Calculated properties

[r2SCAN] TiNb6Rh2 (C2/m, No. 12): Ti 3d electron count per atom (filled states) = 2.7, barycentre of the filled part of the Ti 3d band referenced to the Fermi energy = -2.09 eV, Nb 4d electron count per atom (filled states) = 4.2, barycentre of the filled part of the Nb 4d band referenced to the Fermi energy = -2.19 eV, Rh 4d electron count per atom (filled states) = 8.2, barycentre of the filled part of the Rh 4d band referenced to the Fermi energy = -3.34 eV
[r2SCAN] VCrP2 (P-3m1, No. 164): interband part of Im ε(ω) at a photon energy of 0.5 eV = 35, interband part of Im ε(ω) at a photon energy of 0.75 eV = 52, interband part of Im ε(ω) at a photon energy of 1 eV = 39, interband part of Im ε(ω) at a photon energy of 1.25 eV = 29, interband part of Im ε(ω) at a photon energy of 1.5 eV = 27, interband part of Im ε(ω) at a photon energy of 2 eV = 17